Computed values

When W₂NiPt [Pmmm] is calculated with r²SCAN, the lattice constant a is 2.682 Å, the lattice constant b is 3.992 Å, the lattice constant c is 5.355 Å, the density is 18.00 g/cm³ and the mean distance to the nearest neighbour is 2.608 Å.